Computed values

Within r2SCAN+rVV10, an N atom (bonded to 2 N, and to Hf of the surface) of intact adsorbed benzotriazole on amorphous HfO2 with 6.7 OH per nm² (coverage 0.84 per nm²) (remark: one small patch, and a learned potential made the glass) is found to have a d<sub>min</sub>(N–N) of 1.30 Å, a longest N–N bond length of 1.33 Å, a bond length between adsorbate N and surface Hf of 2.59 Å and a height along the surface normal, measured from the adsorbate-free slab's topmost heavy atom of -1.2 Å.